Computed values

Crystal & Space group & Case & Functional & Result \\
\hline
Ti2Ag5 (110) surface & #139 & 4.1 Å thick layer & GGA-PBEsol & electronic density of states near the Fermi level (within about 0.2 eV) 0.850 states/eV per atom \\
CoNiAs (110) surface & #216 & 3.8 Å thick layer & HSE & electronic density of states near the Fermi level (within about 0.2 eV) 0.456 states/eV per atom \\
CoGa2Al6 (10-10) surface & #189 & 11.8 Å thick layer & DFT-LDA & electronic density of states near the Fermi level (within about 0.2 eV) 0.412 states/eV per atom \\
RhNi3 & #194 & - & v2-sregTM & electronic density of states near the Fermi level (within about 0.2 eV) 1.442 states/eV per atom; spin polarisation near the Fermi level -73.45 %; largest atomic spin magnetic moment 0.836 Bohr magnetons \\